Computed values

LaGeS3 (Pna21) | r²SCAN | resistivity times mean free path along worst axis: 973 ×10⁻¹⁶ Ω m²
YMg3Ag4 (P4/mmm) | r²SCAN | resistivity times mean free path along worst axis: 12.4 ×10⁻¹⁶ Ω m²
Sc3Sn (Pmmn) | r²SCAN | resistivity times mean free path along worst axis: 63.0 ×10⁻¹⁶ Ω m²
TaRu2Rh (P4/mmm) | r²SCAN | resistivity times mean free path along worst axis: 6.22 ×10⁻¹⁶ Ω m²
V12FeSi3 (Pmmm) | r²SCAN | resistivity times mean free path along worst axis: 18.6 ×10⁻¹⁶ Ω m² | spin polarisation of current: -18 %
TaNb2W (P4/mmm) | r²SCAN | resistivity times mean free path along worst axis: 5.60 ×10⁻¹⁶ Ω m²
Ca2PdAlO6 (P21/c) | r²SCAN | resistivity times mean free path along worst axis: 31.4 ×10⁻¹⁶ Ω m²
NiRh2Pt9 (P4/mmm) | r²SCAN | resistivity times mean free path along worst axis: 7.21 ×10⁻¹⁶ Ω m² | spin polarisation of current: -8 %
Y2Ni16Zn (R3m) | r²SCAN | resistivity times mean free path along worst axis: 18.1 ×10⁻¹⁶ Ω m² | spin polarisation of current: 66 %
Y2Cu3In5 (Ibam) | r²SCAN | resistivity times mean free path along worst axis: 20.3 ×10⁻¹⁶ Ω m²
InSb2Te4 (Cmcm) | r²SCAN+rVV10 | resistivity times mean free path along worst axis: 69.1 ×10⁻¹⁶ Ω m²
Ti3Pd3GeSi2 (P-62m) | r²SCAN | resistivity times mean free path along worst axis: 46.3 ×10⁻¹⁶ Ω m²